DFT results

thallium bismuth selenide (TlBiSe2) in R-3m, (11-20) surface, film 10.8 angstroms in thickness by HSE03 -> E_vac − E_VBM 4.63 eV
germanium diselenide (GeSe2) in I-42d, (1 1 0) surface, film 6.4 angstroms in thickness by PBE -> theoretical E_gap 1.45 eV [measured: bulk GeSe2 (amorphous): optical gap = 2.18 eV (298 K, Tauc gap)]
B20 NiSi in P213, (110) surface, 9.5 Å film by PBEsol -> ⟨dNN⟩ 2.293 Å, distance between the top and bottom atomic planes of the slab 9.009 Å, shortest interatomic distance 2.245 Å
Na3AgIn2 in Fd-3m, neutral point defect Va_Na, relative to the pure elements, supercell of 24 atoms by PBEsol -> energy of formation 0.69 eV